* RbKMnFe4O9 [P-1]: r2SCAN+U net spin moment 0.19 μB per atom
* rocksalt manganese monoxide [Fm-3m]: r²SCAN net spin moment 0.00 μB per atom
* SmOsAl4Ge2 [R-3m]: r²SCAN (remark: 4f moments left out) net spin moment 0.00 μB per atom
* Gd3OsC4 [Immm]: r²SCAN net spin moment 2.67 μB per atom
* LiGa4VO8 (lithium gallium vanadium oxide) [C2/m]: r2SCAN+U net spin moment 0.00 μB per atom
* Ca2MnIrO6 [P21/c]: r²SCAN net spin moment 0.20 μB per atom
* K2CdZnP2 [Ibam]: r2SCAN+rVV10 net spin moment 0.00 μB per atom
* Ti2Co2Si (titanium cobalt silicide) [Immm]: r²SCAN net spin moment 0.00 μB per atom
* NbSiBr8 [C2/m]: r2SCAN+rVV10 net spin moment 0.00 μB per atom
* GeTeSe [Pmm2]: r2SCAN+rVV10 net spin moment 0.00 μB per atom
* intermetallic Ba4CaHgBi4 [I222]: PBEsol net spin moment 0.00 μB per atom
* O2H5I [Cm]: r2SCAN+rVV10 net spin moment 0.00 μB per atom
* Ti6BiSb (titanium bismuth antimonide) [R-3]: PBE net spin moment 0.00 μB per atom
* intermetallic Ni2AuSn4 [R-3m]: r²SCAN net spin moment 0.00 μB per atom
* Na2HgSnTe4 (sodium mercury tin telluride) [I-42m]: HSE06 net spin moment 0.00 μB per atom
* intermetallic Fe2Ni2PdPt3 [Pmmm]: r²SCAN net spin moment 1.27 μB per atom
* K3Au3P2 (potassium gold phosphide) [R-3m]: r2SCAN+rVV10 net spin moment 0.00 μB per atom
* Cs2KOsO6 (cesium potassium osmium oxide) [P4mm]: r²SCAN net spin moment 0.10 μB per atom
* CuPt-ordered InGaSb2 [R3m]: r2SCAN+rVV10 net spin moment 0.00 μB per atom
* ZrB12 [Fm-3m]: r²SCAN net spin moment 0.00 μB per atom
* intermetallic La3Al [P4/mmm]: PBE net spin moment 0.00 μB per atom
* Ti3V3Sb2 [R32]: PBE net spin moment 0.00 μB per atom
* Cu5Si2S7 [C2]: PBE net spin moment 0.00 μB per atom
* V(OH)Br [I41md]: r2SCAN+U net spin moment 0.00 μB per atom